First-principles data

BH3* → BH2* + H* on Mo(110) already carrying 10.7 × 10¹⁴ O adatoms/cm², in-plane cell area 1.12 nm² | harmonic transition-state theory on r²SCAN+rVV10//rev-vdW-DF2 (remark: the same calculation in rev-vdW-DF2 missed its lab check on clean surfaces' barriers; the layer rearranges into a higher form than its reference, and a lower one may exist; the layer has a lower arrangement that the search missed) | lg(k_fwd/s⁻¹) at 200 °C 11.9 | lg(k_fwd/s⁻¹) at 300 °C 12.1 | lg(k_fwd/s⁻¹) at 400 °C 12.3
reaction Rh(MeCp)(chd)* → Rh(cyclo[C(CH2)CHCHCHCH])(chd)* + H* on Rh(211), chd: 1,3-cyclohexadiene | harmonic transition-state theory on rev-vdW-DF2 (remark: this method missed its lab check on barriers; an adsorbate's ring lies on the surface, and has nearly left its metal) | lg(k_fwd/s⁻¹) at 200 °C 9.0 | lg(k_fwd/s⁻¹) at 300 °C 9.7 | lg(k_fwd/s⁻¹) at 400 °C 10.1
the reaction Ru(acac)3* + O* → Ru(acac)2* + CH3C(O)2CHC(CH3)O* on Ru(10-11), acac: acetylacetonate | harmonic transition-state theory on RPBE//rev-vdW-DF2 (remark: close to its periodic image, so may depend on the cell's size; the saddle is only one stage's, and another may be higher; the barrier may be far too high, as the path may not begin at the reactant's lowest pose; DFT didn't follow the whole path) | log10 of the forward rate constant in s⁻¹ at 200 °C, per site at unit coverages -4.5 | log10 of the forward rate constant in s⁻¹ at 300 °C, per site at unit coverages -1.3 | log10 of the forward rate constant in s⁻¹ at 400 °C, per site at unit coverages 0.9
reaction Ir(acac)(CO)2* → Ir(CH3C(O)CC(CH3)O)(CO)2* + H* on Ir(211) precovered with 1.6 acac per nm², 1.82 nm² cell, acac: acetylacetonate | harmonic transition-state theory on optB88-vdW//rev-vdW-DF2 (remark: the same calculation in rev-vdW-DF2 missed its lab check on clean surfaces' barriers; the layer rearranges into a higher form than its reference, and a lower one may exist; the layer has a lower arrangement that the search missed; the search may have missed a lower arrangement of the layer; may be too fast, as any rise to the separated fragments isn't counted) | lg(k_fwd/s⁻¹) at 200 °C 9.3 | lg(k_fwd/s⁻¹) at 300 °C 10.1 | lg(k_fwd/s⁻¹) at 400 °C 10.6